Calculated properties

| compound | space group | functional | result |
|---|---|---|---|
| Hf$_2$As$_3$S | #99 | MACE-MPA-0 (machine-learned potential) | elastic constant C44 56.83 GPa; Poisson's ratio (Hill average) 0.293; longitudinal speed of sound in a polycrystal 4.581 km/s; transverse speed of sound in a polycrystal 2.478 km/s; elastic Debye temperature 310.5 K |
| Hf$_4$ZnAlN$_2$ | #187 | SevenNet-0 (machine-learned potential) | elastic constant C44 54.81 GPa; Poisson's ratio (Hill average) 0.328; longitudinal speed of sound in a polycrystal 4.451 km/s; transverse speed of sound in a polycrystal 2.253 km/s; elastic Debye temperature 299.7 K |
| La2CuZnSi2 | P-6m2 | PET-OMAD-S (machine-learned potential) | elastic constant C44 44.69 GPa; Poisson's ratio (Hill average) 0.259; longitudinal speed of sound in a polycrystal 4.820 km/s; transverse speed of sound in a polycrystal 2.749 km/s; elastic Debye temperature 329.0 K |
| MoGaN$_2$ | #156 | PET-MAD-S 1.6 (machine-learned potential) | elastic constant C44 75.57 GPa; Poisson's ratio (Hill average) 0.309; longitudinal speed of sound in a polycrystal 7.127 km/s; transverse speed of sound in a polycrystal 3.749 km/s; elastic Debye temperature 552.1 K |
| SnPbSi$_2$ | #160 | PET-OMat-S (machine-learned potential) | elastic constant C44 11.72 GPa; highest zone-centre vibration of the computed cell 416.5 cm⁻¹; Poisson's ratio (Hill average) 0.364; longitudinal speed of sound in a polycrystal 3.324 km/s; transverse speed of sound in a polycrystal 1.539 km/s; elastic Debye temperature 167.8 K |
| TiCuSiP | #129 | PET-OMAD-S (machine-learned potential) | elastic constant C44 84.20 GPa; Poisson's ratio (Hill average) 0.251; longitudinal speed of sound in a polycrystal 6.816 km/s; transverse speed of sound in a polycrystal 3.932 km/s; elastic Debye temperature 548.9 K |
| MgNbOsGa | #216 | DFT-PBEsol | elastic constant C44 116.0 GPa; Poisson's ratio (Hill average) 0.341; longitudinal speed of sound in a polycrystal 5.117 km/s; transverse speed of sound in a polycrystal 2.513 km/s; elastic Debye temperature 339.1 K |
| LaZnSn$_2$ | #129 | SevenNet-0 (machine-learned potential) | elastic constant C44 4.77 GPa; Poisson's ratio (Hill average) 0.407; longitudinal speed of sound in a polycrystal 2.986 km/s; transverse speed of sound in a polycrystal 1.180 km/s; elastic Debye temperature 133.8 K |